Relaxed structures from a DFT study of a Ge vacancy near the interface of HfO2/SiO2 on Si0.75Ge0.25(001) strained to Si

They can include metastable forms and reference structures, such as a clean host or a free molecule. Learned potentials proposed many of the starting structures, and made any amorphous part.

A periodic cell (Ge21H4Hf33O130Si100, charge +1, net moment 1 μB), relaxed in HSE06:
288
Lattice="10.8885 0 0 0 10.8885 0 1.0626 -0.3853 38.1647" pbc="T T T"
O 2.896 2.508 0.2
O 8.261 8.099 0.166
Si 9.404 9.25 0.225
Si 1.572 1.562 0.258
Si 3.967 3.768 0.254
Si 7.17 6.926 0.379
Si 2.07 7.386 0.416
O 2.772 8.941 0.38
Si 7.483 1.76 0.469
Si 9.16 3.474 0.486
Si 2.366 10.311 1.201
Si 5.676 2.758 1.595
Si 3.012 5.537 1.573
Si 0.118 8.081 1.562
Ge 5.535 8.07 1.647
Si 8.443 0.008 1.654
Ge 8.276 5.298 1.72
Ge 0.077 2.612 1.768
H 3.69 0.309 1.921
Ge 1.52 4.18 2.928
Si 4.419 1.358 3.001
Si 9.733 6.694 2.988
Ge 6.965 9.53 2.956
Si 4.297 6.703 3.127
Si 1.368 9.417 3.093
Si 9.709 1.227 3.194
Si 6.893 4.037 3.159
Ge 2.86 2.66 4.294
Si 8.313 2.656 4.443
Si 0.16 5.416 4.429
Si 2.875 8.109 4.38
Ge 8.349 8.081 4.362
Si 5.618 10.827 4.421
Si 5.615 5.394 4.54
Si 0.173 10.809 4.535
Si 1.55 1.318 5.812
Si 6.962 1.302 5.777
Si 4.223 3.998 5.768
Si 9.698 4.031 5.793
Si 1.524 6.765 5.753
Si 6.993 6.764 5.843
Si 9.684 9.437 5.804
Si 4.233 9.475 5.78
Ge 2.871 5.389 7.148
Ge 8.32 -0.069 7.165
Si 2.928 -0.015 7.166
Ge 5.575 2.637 7.152
Si 11.064 2.678 7.171
Si 8.374 5.411 7.178
Si 5.612 8.13 7.176
Ge 11.035 8.065 7.175
Si 9.708 1.308 8.533
Ge 6.961 4.056 8.539
Si 4.277 6.743 8.537
Ge 1.53 9.505 8.536
Si 4.253 1.302 8.597
Si 1.506 4.043 8.559
Si 9.685 6.733 8.61
Si 6.96 9.47 8.576
Si 11.004 -0.06 9.91
Si 5.652 -0.033 9.942
Ge 8.325 2.639 9.948
Si 2.914 2.734 9.904
Si 5.597 5.407 9.94
Ge 2.929 8.111 9.945
Si 8.324 8.124 9.946
Si 11.063 5.388 9.956
Si 1.52 1.334 11.127
Si 9.668 4.055 11.284
Si 1.528 6.752 11.324
Si 6.948 6.769 11.282
Si 4.338 9.498 11.287
Si 9.661 9.488 11.348
Si 6.966 1.285 11.397
Si 4.277 4.057 11.354
Ge 2.928 0.05 12.503
Ge 11.024 2.598 12.539
Ge 8.3 5.421 12.687
Si 2.953 5.488 12.694
Ge 5.653 8.133 12.745
Si 11.066 8.13 12.673
Si 8.307 -0.079 12.792
Si 5.629 2.679 12.757
Ge 1.536 4.023 13.863
Si 1.612 9.543 13.87
Si 4.258 1.278 14.067
Si 9.735 1.264 14.06
Si 9.711 6.802 14.062
Si 6.949 4.053 14.152
Si 4.208 6.862 14.185
Ge 7.007 9.468 14.34
Si 2.615 2.461 15.219
Si 10.888 5.164 15.207
Si 0.52 0.132 15.29
Si 8.679 2.921 15.305
Si 3.231 8.724 15.344
Si 5.817 5.714 15.445
Si 5.027 10.365 15.384
Si 8.234 7.786 15.622
O 1.539 1.337 15.705
O 9.783 4.057 15.752
O 7.047 6.701 15.86
H 0.766 5.77 16.314
O 8.153 2.16 16.646
O 3.037 3.269 16.556
O 11.177 10.213 16.697
H 5.268 -0.099 16.792
O 2.462 8.624 16.815
O 5.101 5.377 16.863
O 8.886 8.034 17.107
Si 1.266 9.339 17.676
O 6.473 3.533 18.027
Si 7.854 2.698 18.144
Si 2.579 3.353 18.106
O 10.032 5.888 18.147
O 1.062 3.96 18.218
Si 5.307 4.623 18.27
Si 9.78 7.473 18.353
O 11.21 8.223 18.36
O 9.222 3.452 18.615
O 2.661 1.873 18.716
O 3.82 4.18 18.769
Si 10.497 4.468 18.796
O 1.949 10.242 18.827
O 7.45 1.488 19.105
O 5.936 5.547 19.44
Si 2.051 0.737 19.671
O 9.012 7.73 19.781
O 11.44 1.253 20.035
O 6.662 10.07 20.123
Si 7.525 0.541 20.398
O 10.71 4.706 20.364
O 9.118 0.256 20.596
O 2.916 0.573 21.016
Si 6.378 5.184 20.958
Si 10.381 1.028 21.207
O 7.82 4.533 21.237
Si 9.198 7.985 21.375
Hf 5.995 8.796 21.451
O 5.275 4.162 21.595
O 6.373 6.659 21.649
O 7.064 1.214 21.781
O 3.251 5.766 21.833
O 10.362 8.944 21.754
O 10.03 2.414 22.047
Hf 9.707 4.463 21.981
O 4.152 8.236 22.046
O 9.317 6.574 22.223
O 7.852 8.557 22.189
O 2.848 3.157 22.326
O 1.558 7.71 22.309
Si 3.886 4.374 22.356
O 11.035 0.282 22.489
Si 3.017 7.195 22.533
O 5.414 10.266 22.725
Hf 3.132 1.045 22.925
O 11.275 4.813 23.301
Hf 0.698 9.243 23.279
O 2.592 9.968 23.437
Hf 7.575 6.642 23.477
Hf 6.577 0.86 23.669
O 4.89 1.95 23.715
O 1.584 1.83 23.876
O 3.841 4.602 24.012
O 6.465 5.02 23.983
Hf 10.437 1.557 24.102
O 8.853 4.877 24.1
O 8.405 1.997 24.152
O 3.349 7.216 24.206
O 5.879 7.618 24.196
Hf 1.838 3.842 24.33
Hf 4.445 9.202 24.272
O 11.464 7.843 24.815
Hf 10.429 6.048 24.876
O 8.731 7.454 24.927
O 10.643 10.627 24.887
O 6.218 10.171 25.041
Hf 5.037 5.931 25.149
O 3.709 0.354 25.208
Hf 7.5 3.622 25.165
O 11.007 3.08 25.414
O 1.378 5.5 25.608
O 6.572 1.694 25.672
Hf 4.534 2.214 25.843
O 2.711 3.028 26.055
O 5.587 4.025 26.095
Hf 2.156 7.331 26.169
O 3.707 8.792 26.173
O 6.701 6.292 26.478
O 3.758 6.045 26.68
O 8.617 9.79 26.668
O 9.796 6.025 26.757
Hf 6.836 -0.216 26.892
Hf 8.312 7.6 26.921
Hf 10.535 10.452 26.936
O 1.458 0.799 27.012
O 1.281 9.141 27.022
Hf 3.021 10.497 27.042
O 7.99 3.776 27.059
O 9.936 1.48 27.195
Hf 0.949 2.74 27.318
O 4.685 0.937 27.492
O 6.515 8.842 27.686
Hf 6.516 4.946 28.043
O 1.939 6.923 28.232
O 9.982 7.955 28.18
O 7.265 1.173 28.32
O 10.39 3.942 28.355
Hf 8.879 2.525 28.519
O 2.246 3.823 28.496
O 4.913 3.723 28.637
Hf 3.384 5.502 28.673
O 8.035 6.193 28.694
Hf 9.967 5.887 28.897
O 5.234 6.427 29.002
O 2.763 9.751 29.008
O 10.628 10.355 29.021
Hf 0.834 8.537 29.129
Hf 5.607 1.922 29.339
O 0.929 1.906 29.516
Hf 5.809 8.356 29.51
O 7.305 3.487 29.561
O 5.426 10.514 29.768
O 3.749 1.551 30.057
O 11.069 6.965 30.284
O 9.269 1.894 30.418
Hf 2.363 3.004 30.376
O 7.424 8.245 30.499
O 2.906 5.136 30.571
Hf 3.631 10.407 30.624
Hf 10.9 0.515 30.723
O 9.568 4.673 30.924
O 4.429 8.506 30.988
O 0.904 9.386 31.042
O 5.868 2.519 31.403
Hf 7.948 3.255 31.539
O 1.959 0.897 31.732
O 1.087 3.709 31.859
Si 10.605 4.52 32.138
Si 7.746 8.439 32.063
O 3.525 3.421 32.25
O 7.088 4.938 32.227
Hf 11.187 7.884 32.291
O 9.9 0.127 32.432
O 2.426 7.233 32.402
O 9.196 7.879 32.367
O 7.481 9.982 32.438
Si 4.849 2.625 32.669
Hf 2.545 5.221 32.667
O 7.828 1.732 32.799
O 11.267 5.826 32.814
O 3.246 9.878 32.765
O 6.53 7.618 32.867
Hf 4.117 8 33.016
Si 8.426 0.267 33.059
Si 2.764 0.494 33.101
O 4.264 1.155 33.059
O 4.762 5.989 33.099
O 9.778 3.596 33.23
Si 6.409 5.972 33.221
O 5.434 3.326 34.028
O 11.219 8.707 34.114
O 1.922 0.76 34.42
O 7.232 5.878 34.629
O 8.268 0.052 34.681
O 2.579 5.375 34.658
Si 9.985 3.413 34.873
O 3.484 7.857 34.898
O 11.521 2.878 35.208
O 8.812 2.473 35.434
O 9.652 4.879 35.449
O 9.333 7.425 35.446
Si 1.943 1.925 35.542
O 3.47 2.507 35.498
Si 5.097 2.755 35.523
Si 10.807 8.138 35.549
Si 8.519 6.042 35.604
Si 2.597 6.688 35.598
Si 7.808 1.215 35.689
O 6.198 1.549 35.654
O 1.06 7.071 35.971
O 5.359 3.696 36.834
O 10.78 9.205 36.819
O 1.831 1.216 36.998
O 7.863 5.936 37.089
O 3.222 6.404 37.084
O 8.097 0.732 37.2
H 10.717 3.555 37.344

A periodic cell (Ge21H4Hf33O130Si100), relaxed in HSE06:
288
Lattice="10.8885 0 0 0 10.8885 0 1.0626 -0.3853 38.1647" pbc="T T T"
O 2.922 2.46 0.14
Si 1.681 1.409 0.168
O 8.141 8.155 0.198
O 2.32 10.773 0.191
Si 3.962 3.731 0.272
Si 9.363 9.229 0.274
Si 6.982 7.045 0.407
Si 1.985 7.263 0.437
Si 7.468 1.765 0.513
Si 9.159 3.478 0.526
Si 2.864 9.44 1.066
Si 2.97 5.469 1.618
Si 0.068 8.013 1.579
Ge 5.237 8.369 1.563
Si 8.423 0 1.687
Ge 0.15 2.493 1.7
Si 5.651 2.728 1.653
Ge 8.182 5.345 1.703
H 3.511 0.452 2.269
Ge 1.509 4.086 2.947
Si 9.677 6.663 2.999
Si 1.506 9.287 3.004
Ge 6.902 9.533 2.962
Si 4.381 1.356 3.074
Si 4.303 6.729 3.085
Si 9.757 1.191 3.181
Si 6.902 4.016 3.162
Ge 8.322 8.091 4.347
Si 8.35 2.63 4.433
Ge 2.911 2.696 4.378
Si 0.141 5.37 4.408
Si 2.871 8.019 4.433
Si 0.299 10.761 4.437
Si 5.623 -0.043 4.465
Si 5.636 5.42 4.507
Si 9.743 9.436 5.731
Si 1.58 1.297 5.806
Si 6.996 1.291 5.79
Si 9.706 4.005 5.804
Si 4.247 4.056 5.792
Si 1.51 6.696 5.776
Si 7.004 6.765 5.848
Si 4.24 9.448 5.785
Ge 5.602 2.652 7.142
Ge 8.383 10.808 7.141
Si 2.943 -0.037 7.172
Si 11.082 2.647 7.17
Ge 2.883 5.386 7.193
Si 8.383 5.401 7.178
Ge 11.032 8.048 7.154
Si 5.623 8.12 7.188
Si 9.732 1.292 8.543
Ge 6.976 4.051 8.55
Ge 1.536 9.482 8.528
Si 4.279 1.298 8.582
Si 1.525 4.011 8.569
Si 4.288 6.746 8.562
Si 9.697 6.722 8.607
Si 7.002 9.463 8.557
Si 11.026 -0.079 9.917
Si 5.685 -0.038 9.926
Si 2.937 2.711 9.911
Si 8.342 8.113 9.947
Ge 8.343 2.63 9.95
Si 5.611 5.399 9.951
Si 11.081 5.375 9.951
Ge 2.938 8.112 9.958
Si 1.543 1.314 11.136
Si 9.687 4.046 11.285
Si 1.544 6.74 11.329
Si 6.965 6.762 11.287
Si 4.362 9.499 11.28
Si 6.986 1.276 11.399
Si 4.293 4.044 11.361
Si 9.679 9.474 11.354
Ge 2.955 0.041 12.514
Ge 11.045 2.587 12.538
Ge 8.32 5.414 12.688
Si 2.969 5.476 12.7
Ge 5.668 8.129 12.744
Si 11.083 8.117 12.68
Si 8.325 -0.088 12.795
Si 5.648 2.668 12.762
Ge 1.551 4.012 13.869
Si 1.634 9.531 13.876
Si 4.278 1.272 14.08
Si 9.753 1.256 14.064
Si 9.728 6.791 14.071
Si 6.969 4.046 14.154
Si 4.225 6.855 14.187
Ge 7.023 9.46 14.342
Si 2.63 2.451 15.225
Si 10.904 5.152 15.214
Si 0.539 0.124 15.292
Si 8.696 2.915 15.309
Si 5.836 5.707 15.444
Si 3.251 8.716 15.352
Si 5.047 10.357 15.393
Si 8.246 7.778 15.624
O 1.558 1.325 15.723
O 9.8 4.047 15.773
O 7.062 6.692 15.881
H 0.778 5.756 16.325
O 3.047 3.259 16.569
O 8.163 2.16 16.656
O 11.192 10.205 16.704
H 5.29 -0.111 16.802
O 2.481 8.618 16.831
O 5.116 5.363 16.866
O 8.897 8.031 17.116
Si 1.281 9.332 17.679
Si 2.589 3.348 18.114
O 6.481 3.524 18.057
Si 7.865 2.693 18.151
O 1.072 3.955 18.237
O 10.041 5.886 18.164
Si 5.315 4.619 18.275
Si 9.791 7.473 18.357
O 11.223 8.22 18.372
O 9.23 3.448 18.634
O 2.668 1.873 18.738
O 3.828 4.178 18.78
Si 10.506 4.465 18.805
O 1.956 10.238 18.839
O 7.469 1.478 19.113
O 5.938 5.548 19.448
Si 2.054 0.732 19.68
O 9.023 7.732 19.789
O 11.441 1.245 20.046
O 6.663 10.068 20.136
Si 7.529 0.539 20.409
O 10.715 4.703 20.377
O 9.119 0.248 20.622
O 2.914 0.569 21.031
Si 6.378 5.183 20.965
Si 10.385 1.025 21.22
O 7.819 4.534 21.251
Si 9.201 7.984 21.383
Hf 5.996 8.793 21.46
O 5.274 4.163 21.605
O 6.371 6.658 21.659
O 7.061 1.216 21.788
O 3.249 5.767 21.842
O 10.36 8.945 21.773
Hf 9.71 4.463 21.989
O 4.15 8.237 22.05
O 10.033 2.412 22.059
O 9.319 6.573 22.231
O 7.853 8.553 22.197
O 2.847 3.157 22.336
O 1.556 7.71 22.322
Si 3.885 4.375 22.364
O 11.042 0.282 22.503
Si 3.016 7.197 22.542
O 5.417 10.263 22.736
Hf 3.13 1.045 22.937
O 11.274 4.814 23.313
Hf 0.698 9.244 23.294
O 2.593 9.966 23.449
Hf 7.576 6.642 23.484
Hf 6.576 0.861 23.678
O 4.889 1.949 23.724
O 1.583 1.832 23.888
O 3.84 4.605 24.02
O 6.466 5.022 23.991
Hf 10.437 1.557 24.116
O 8.852 4.878 24.112
O 8.405 1.997 24.161
O 3.351 7.219 24.214
O 5.88 7.62 24.202
Hf 1.838 3.843 24.343
Hf 4.445 9.204 24.284
O 11.463 7.843 24.828
Hf 10.427 6.049 24.89
O 8.729 7.456 24.936
O 10.64 10.627 24.898
O 6.217 10.174 25.053
O 3.707 0.355 25.217
Hf 7.498 3.623 25.175
Hf 5.037 5.933 25.157
O 11.005 3.081 25.425
O 1.377 5.501 25.619
O 6.572 1.697 25.68
Hf 4.534 2.213 25.854
O 2.712 3.028 26.064
O 5.585 4.026 26.098
Hf 2.156 7.333 26.183
O 3.706 8.794 26.184
O 6.7 6.295 26.486
O 3.758 6.047 26.685
O 8.613 9.792 26.68
O 9.795 6.028 26.769
Hf 6.83 -0.212 26.907
Hf 8.31 7.603 26.934
O 1.456 0.799 27.016
O 1.28 9.142 27.034
Hf 10.531 10.452 26.951
O 7.989 3.781 27.067
Hf 3.017 10.497 27.056
O 9.932 1.481 27.205
Hf 0.946 2.739 27.334
O 4.688 0.932 27.497
O 6.51 8.846 27.699
Hf 6.517 4.95 28.055
O 1.944 6.928 28.242
O 9.979 7.96 28.188
O 7.264 1.179 28.329
O 10.388 3.948 28.363
Hf 8.879 2.529 28.534
O 2.246 3.821 28.499
O 4.915 3.728 28.638
Hf 3.386 5.499 28.681
O 8.031 6.202 28.703
Hf 9.964 5.89 28.916
O 5.232 6.43 29.01
O 2.761 9.76 29.023
O 10.624 10.357 29.03
Hf 0.83 8.538 29.147
Hf 5.608 1.929 29.355
O 0.918 1.91 29.512
Hf 5.8 8.362 29.526
O 7.307 3.496 29.568
O 5.428 10.526 29.779
O 3.745 1.561 30.047
O 11.067 6.965 30.289
O 9.268 1.899 30.427
Hf 2.352 3.005 30.386
O 7.415 8.252 30.51
O 2.9 5.132 30.568
Hf 3.632 10.419 30.64
Hf 10.894 0.517 30.736
O 9.562 4.68 30.931
O 4.423 8.519 31
O 0.886 9.389 31.054
O 5.863 2.531 31.406
Hf 7.942 3.267 31.559
O 1.957 0.902 31.715
O 1.072 3.713 31.864
Si 7.736 8.443 32.078
Si 10.594 4.529 32.154
O 7.072 4.95 32.223
O 3.517 3.421 32.25
Hf 11.177 7.896 32.325
O 9.893 0.131 32.439
O 2.414 7.24 32.402
O 9.186 7.878 32.368
O 7.479 9.986 32.451
Si 4.843 2.631 32.679
Hf 2.537 5.225 32.67
O 7.824 1.733 32.795
O 11.26 5.837 32.817
O 3.221 9.883 32.774
O 6.516 7.624 32.876
O 4.262 1.148 33.028
Hf 4.096 8.005 33.039
Si 8.421 0.272 33.078
Si 2.752 0.508 33.099
O 4.745 5.996 33.092
Si 6.392 5.976 33.228
O 9.757 3.626 33.251
O 5.434 3.326 34.031
O 11.193 8.711 34.139
O 1.893 0.806 34.391
O 2.562 5.359 34.642
O 7.206 5.878 34.632
O 8.261 0.057 34.695
Si 9.966 3.434 34.906
O 3.46 7.835 34.906
O 11.509 2.909 35.212
O 8.799 2.472 35.426
O 9.303 7.428 35.446
Si 1.936 1.949 35.543
O 3.466 2.526 35.468
Si 5.095 2.76 35.539
O 9.598 4.887 35.492
O 6.191 1.545 35.646
Si 8.471 6.059 35.641
Si 2.571 6.658 35.607
Si 10.78 8.128 35.578
Si 7.8 1.217 35.718
O 1.029 7.037 35.947
O 5.368 3.693 36.846
O 10.761 9.164 36.857
O 1.842 1.211 36.968
O 7.771 6.009 37.101
O 3.197 6.336 37.066
O 8.094 0.748 37.223
H 10.664 3.515 37.349

A periodic cell (Ge21H4Hf33O130Si100), relaxed in HSE06:
288
Lattice="10.8885 0 0 0 10.8885 0 1.0626 -0.3853 38.1647" pbc="T T T"
O 2.829 2.577 0.13
H 1.793 0.296 0.233
Si 1.435 1.732 0.16
O 8.236 8.132 0.234
Si 3.969 3.76 0.267
Si 9.428 9.245 0.29
Si 7.045 7.057 0.446
Si 2.116 7.371 0.408
O 2.915 8.844 0.361
Si 7.468 1.765 0.487
Si 9.085 3.541 0.512
Si 5.612 2.628 1.621
Si 3.067 5.533 1.602
Si 0.194 8.073 1.58
Si 8.472 0.015 1.677
Ge 8.165 5.354 1.744
Si 3.479 9.683 1.71
Ge 10.931 2.697 1.774
Ge 5.471 8.229 1.871
Si 4.283 0.993 2.734
Ge 1.596 4.133 2.956
Si 9.79 6.639 2.971
Si 1.591 9.277 3.103
Ge 7.103 9.511 3.087
Si 9.808 1.183 3.187
Si 6.897 3.918 3.151
Si 4.368 6.61 3.222
Ge 2.952 2.493 4.198
Si 8.362 2.568 4.441
Si 0.2 5.343 4.437
Ge 8.461 8.01 4.405
Si 5.608 10.789 4.397
Si 2.907 7.934 4.515
Si 0.325 10.724 4.476
Si 5.678 5.268 4.582
Si 4.248 3.863 5.743
Si 6.972 1.234 5.765
Si 1.621 1.259 5.796
Si 9.736 3.955 5.794
Si 1.536 6.631 5.844
Si 7.057 6.686 5.85
Si 4.292 9.39 5.795
Si 9.805 9.386 5.789
Ge 8.373 10.747 7.125
Si 0.225 2.6 7.162
Ge 5.619 2.568 7.166
Ge 2.916 5.249 7.167
Si 8.429 5.342 7.192
Si 5.67 8.05 7.186
Ge 11.088 8.007 7.215
Si 2.982 10.804 7.166
Si 9.748 1.233 8.518
Ge 7.005 3.992 8.545
Si 4.32 6.652 8.528
Si 4.304 1.226 8.607
Si 1.547 3.94 8.586
Si 9.73 6.667 8.63
Ge 1.593 9.444 8.553
Si 7.028 9.397 8.568
Si 2.96 2.645 9.927
Ge 8.372 2.57 9.944
Si 5.641 5.339 9.949
Ge 2.985 8.035 9.945
Si 5.712 10.782 9.94
Si 11.047 10.763 9.911
Si 11.113 5.318 9.965
Si 8.37 8.057 9.961
Si 1.559 1.257 11.147
Si 9.71 3.988 11.287
Si 1.578 6.688 11.33
Si 6.986 6.706 11.29
Si 4.39 9.429 11.285
Si 7.015 1.221 11.399
Si 4.32 3.99 11.363
Si 9.709 9.425 11.357
Ge 2.975 -0.026 12.514
Ge 11.065 2.536 12.547
Si 2.999 5.427 12.703
Ge 8.342 5.359 12.689
Si 11.114 8.067 12.681
Si 5.676 2.615 12.763
Ge 5.694 8.074 12.752
Si 8.354 10.751 12.798
Ge 1.573 3.968 13.868
Si 1.653 9.481 13.89
Si 4.297 1.222 14.075
Si 9.772 1.211 14.074
Si 9.749 6.744 14.066
Si 6.987 3.999 14.159
Si 4.244 6.813 14.193
Ge 7.045 9.413 14.34
Si 2.653 2.41 15.225
Si 10.926 5.11 15.212
Si 0.56 0.083 15.297
Si 8.716 2.874 15.314
Si 5.856 5.67 15.444
Si 3.273 8.676 15.367
Si 5.072 10.313 15.395
Si 8.269 7.737 15.619
O 1.584 1.282 15.723
O 9.825 4.004 15.773
O 7.092 6.644 15.882
H 0.801 5.716 16.323
O 3.061 3.228 16.567
O 8.183 2.131 16.667
O 11.214 10.173 16.713
H 5.322 -0.148 16.801
O 5.118 5.349 16.862
O 2.509 8.596 16.852
O 8.92 8.009 17.107
Si 1.302 9.307 17.694
O 6.508 3.535 18.041
Si 2.603 3.325 18.111
Si 7.88 2.686 18.152
O 1.089 3.94 18.242
O 10.051 5.867 18.16
Si 5.326 4.609 18.271
Si 9.807 7.455 18.355
O 11.243 8.193 18.38
O 9.249 3.43 18.641
O 2.675 1.85 18.735
O 3.845 4.152 18.776
Si 10.522 4.451 18.807
O 1.961 10.219 18.859
O 7.455 1.487 19.119
O 5.936 5.546 19.444
Si 2.054 0.722 19.687
O 9.033 7.727 19.782
O 11.441 1.244 20.044
O 6.655 10.08 20.14
Si 7.522 0.549 20.414
O 10.723 4.704 20.378
O 9.113 0.263 20.621
O 2.908 0.578 21.043
Si 6.37 5.198 20.965
Si 10.38 1.04 21.218
O 7.814 4.553 21.255
Si 9.203 7.998 21.374
Hf 5.986 8.811 21.467
O 5.267 4.181 21.61
O 6.36 6.676 21.651
O 7.058 1.23 21.793
O 3.242 5.789 21.844
O 10.356 8.966 21.762
Hf 9.706 4.481 21.986
O 4.134 8.262 22.039
O 10.027 2.429 22.053
O 9.32 6.591 22.23
O 7.852 8.566 22.185
O 2.837 3.18 22.337
O 1.544 7.728 22.325
Si 3.876 4.397 22.367
O 11.034 0.303 22.505
Si 3.007 7.22 22.539
O 5.409 10.287 22.739
Hf 3.119 1.071 22.946
O 11.264 4.839 23.311
Hf 0.687 9.268 23.291
Hf 7.571 6.667 23.476
O 2.582 9.987 23.454
Hf 6.566 0.889 23.681
O 4.883 1.981 23.721
O 1.57 1.861 23.89
O 3.83 4.628 24.022
O 6.454 5.053 23.988
Hf 10.424 1.585 24.113
O 8.842 4.907 24.11
O 8.393 2.029 24.158
O 3.344 7.247 24.212
O 5.87 7.653 24.184
Hf 1.824 3.872 24.343
Hf 4.435 9.232 24.285
O 11.45 7.876 24.828
O 10.623 -0.232 24.898
Hf 10.415 6.081 24.886
O 8.715 7.489 24.927
O 6.198 10.208 25.06
O 3.69 0.396 25.21
Hf 7.487 3.655 25.17
Hf 5.025 5.968 25.151
O 10.991 3.113 25.422
O 1.364 5.534 25.617
O 6.56 1.732 25.681
Hf 4.522 2.255 25.849
O 2.698 3.063 26.067
O 5.574 4.065 26.096
Hf 2.142 7.368 26.182
O 3.69 8.832 26.182
O 6.679 6.344 26.479
O 3.746 6.084 26.682
O 8.593 9.833 26.677
O 9.781 6.073 26.762
Hf 6.814 -0.167 26.912
Hf 8.296 7.645 26.926
O 1.436 0.837 27.011
O 1.267 9.184 27.031
Hf 2.999 10.539 27.049
Hf 10.513 10.491 26.95
O 7.975 3.828 27.061
O 9.912 1.52 27.208
Hf 0.93 2.779 27.334
O 4.669 0.978 27.494
O 6.487 8.895 27.702
Hf 6.501 4.999 28.046
O 1.929 6.969 28.24
O 9.968 8.009 28.179
O 7.246 1.227 28.333
O 10.374 3.994 28.352
Hf 8.862 2.58 28.531
O 2.227 3.869 28.499
O 4.897 3.779 28.633
Hf 3.373 5.541 28.679
O 8.018 6.252 28.687
Hf 9.95 5.938 28.91
O 5.214 6.48 29.009
O 2.748 9.809 29.018
O 10.606 10.402 29.029
Hf 0.819 8.587 29.144
Hf 5.587 1.98 29.352
O 0.905 1.955 29.5
Hf 5.771 8.412 29.525
O 7.288 3.551 29.561
O 5.404 10.582 29.785
O 3.724 1.617 30.049
O 11.051 7.022 30.287
O 9.259 1.966 30.425
Hf 2.328 3.056 30.386
O 7.389 8.283 30.501
O 2.886 5.179 30.569
Hf 3.607 10.475 30.641
Hf 10.876 0.571 30.727
O 9.536 4.765 30.884
O 4.397 8.578 31.006
O 0.879 9.446 31.05
O 5.834 2.608 31.399
Hf 7.916 3.335 31.555
O 1.933 0.965 31.714
O 1.029 3.775 31.844
Si 10.557 4.608 32.115
Si 7.711 8.496 32.065
O 7.059 5.021 32.238
O 3.477 3.471 32.266
Hf 11.155 7.961 32.322
O 9.871 0.178 32.424
O 2.387 7.297 32.402
O 9.164 7.943 32.365
O 7.452 10.045 32.411
Si 4.818 2.691 32.673
Hf 2.503 5.283 32.666
O 7.797 1.785 32.769
O 11.23 5.898 32.807
O 3.187 9.945 32.787
O 6.492 7.691 32.876
Si 8.394 0.324 33.049
O 4.245 1.203 33.019
Hf 4.066 8.066 33.044
Si 2.728 0.576 33.101
O 4.719 6.059 33.087
O 9.671 3.723 33.191
Si 6.363 6.045 33.234
O 5.431 3.381 34.018
O 11.179 8.755 34.145
O 1.871 0.905 34.39
O 2.551 5.405 34.64
O 8.234 0.102 34.662
O 7.149 5.967 34.658
Si 9.908 3.526 34.843
O 3.429 7.885 34.908
O 11.479 3.071 35.062
O 8.788 2.519 35.385
O 3.452 2.608 35.438
Si 1.885 2.122 35.469
Si 5.087 2.815 35.525
O 9.53 4.956 35.465
O 9.276 7.499 35.463
O 6.181 1.595 35.636
Si 2.555 6.7 35.611
Si 10.77 8.168 35.584
Si 7.792 1.262 35.689
Si 8.425 6.141 35.653
O 1.007 7.06 35.945
O 5.371 3.73 36.84
O 1.645 1.546 36.937
O 10.785 9.197 36.869
O 7.755 6.087 37.13
O 3.187 6.375 37.071
O 8.119 0.771 37.181
H 10.645 3.555 37.345
